Calculated properties

pre-reactive complex of the gas-phase protonolysis reaction WO2Cl2 + CH3CH(CH3)OH -> WO2(CH3CH(CH3)O)Cl + HCl, spin multiplicity 1 by ωB97M-V//ωB97X-D3(BJ) (remark: not checked against measurements) => enthalpy at 298 K relative to the separated reactants -60.3 kJ/mol
product complex for the gas-phase ligand-exchange reaction AlHCl2 + SiH4 → AlH2Cl + SiH3Cl, spin multiplicity 1 by ωB97M-V//ωB97X-D3(BJ) (remark: not checked against measurements) => enthalpy at 298 K relative to the separated reactants 33.3 kJ/mol
the reactant complex of the gas-phase silylation Cu(dmap)2 + SiHCl3 → Cu(SiCl3)(dmap) + Hdmap, doublet; Hdmap: 1-dimethylamino-2-propanol, dmap: 1-dimethylamino-2-propoxide by ωB97M-V//ωB97X-D3(BJ) (remark: not checked against measurements) => enthalpy at 298 K relative to the separated reactants -28.3 kJ/mol
reactant-side complex (gas-phase ligand exchange, HfI4 + In(CH3)3 → Hf(CH3)I3 + In(CH3)2I), spin multiplicity 1 by PW6B95-D3(BJ)//ωB97X-D3(BJ) (remark: not checked against measurements) => enthalpy at 298 K relative to the separated reactants -47.5 kJ/mol
gas-phase adduct of Ti(NH2)Cl3 with NH3 preceding protonolysis to Ti(NH2)2Cl2 and HCl, spin multiplicity 1 by PBE0-D3(BJ)//ωB97X-D3(BJ) (remark: not checked against measurements) => enthalpy at 298 K relative to the separated reactants -64.5 kJ/mol
reactant complex of the gas-phase oxidative addition Ir(EtCp)(CO) + HCl → IrH(EtCp)Cl(CO), triplet electronic state by PW6B95-D3(BJ)//ωB97X-D3(BJ) (remark: not checked against measurements; strong spin-orbit coupling is left out) => enthalpy at 298 K relative to the separated reactants -24.6 kJ/mol
the product complex of the gas-phase ligand exchange Mo(N(CH3)2)4 + AlCl3 → Mo(N(CH3)2)3Cl + Al(N(CH3)2)Cl2, singlet by ωB97M-V//ωB97X-D3(BJ) (ωB97X-V for some structures) (remark: not checked against measurements; spin-contaminated) => enthalpy at 298 K relative to the separated reactants -183.4 kJ/mol
gas-phase adduct of Ti(NH2)2Cl2 with NH3 preceding protonolysis to Ti(NH2)3Cl and HCl, spin multiplicity 1 by PBE0-D3(BJ)//ωB97X-D3(BJ) (remark: not checked against measurements) => enthalpy at 298 K relative to the separated reactants -57.1 kJ/mol
the reactant complex of the gas-phase protolysis Ta(CH3)3Cl2 + HBr → Ta(CH3)3BrCl + HCl, singlet by ωB97M-V//ωB97X-D3(BJ) (remark: not checked against measurements) => enthalpy at 298 K relative to the separated reactants -10.7 kJ/mol
intermediate formed when MoBr4 undergoes gas-phase ligand exchange with AlI3 to yield MoBr3I and AlBrI2, spin multiplicity 3, containing both old and new bonds by PW6B95-D3(BJ)//ωB97X-D3(BJ) (remark: not checked against measurements) => enthalpy at 298 K relative to the separated reactants -83.9 kJ/mol
intermediate of the gas-phase ligand exchange PtH(CH3)2Cp + AlH3 → PtH2(CH3)Cp + AlH2(CH3), singlet, with both the reactant and the product bonds by PW6B95-D3(BJ)//ωB97X-D3(BJ) (remark: not checked against measurements) => enthalpy at 298 K relative to the separated reactants -26.7 kJ/mol
reactant complex of the gas-phase protolysis SiH2(N(CH3)2)(OH) + H2O → SiH(N(CH3)2)(OH)2 + H2, spin multiplicity 1 by PBE0-D3(BJ)//ωB97X-D3(BJ) (remark: not checked against measurements) => enthalpy at 298 K relative to the separated reactants -28.8 kJ/mol